Simulation summary

Si: silicon with 3 O and 1 H added, in charge state +1, structure 62beab / PBEsol / energy from the start -0.29 eV